Ag3Sn (space group I4/mmm), Zn substituting for Ag (site 1 of 2), 1 in 24 / AM05 (remark: doubtful: it includes the strain energy of another functional's geometry) / substitutional energy 0.28 eV
MoIr<sub>2</sub>, thin film exposing the (001) face, film thickness ca. 11 Å, {0001} surface in the underlying hexagonal setting, Ni substitution at the outermost Ir positions / r2SCAN / vacuum work function 4.59 eV
PdAg4Zn5 (space group P4/mmm), (110) surface, 8.8 Å film / HSE12s / vacuum work function 4.56 eV
ZrTi<sub>3</sub>N<sub>4</sub> (space group I4/mmm), O atom occupying a N lattice site (next to 4 Ti and 2 Zr), 1 out of 16 / PBEsol / DOS within ~0.4 eV of E<sub>F</sub> 0.430 states/eV per atom
Y2FeGa6 (space group Fm-3m), (111) surface, 19.8 Å film / PBEsol / DOS within ~0.2 eV of E<sub>F</sub> 0.512 states/eV per atom / degree of spin polarisation around E<sub>F</sub> -32.91 % / highest spin moment of any atom 1.899 μ_B
LaCoPO, (100) film, about 10 Å thick, with Y for the outermost La / HSE06 / calculated VBM–CBM gap 0.00 eV
CsIF<sub>6</sub> (11-20) surface (space group R-3), 4.1 Å thick film / PET-MAD-S 1.6 (machine-learned potential) / surface energy γ 0.13 J m⁻²
Co<sub>2</sub>AlSi<sub>2</sub> (space group P-3m1), Fe atom occupying a Co lattice site, 1 out of 18 / r2SCAN / DOS within ~0.4 eV of E<sub>F</sub> 0.366 states/eV per atom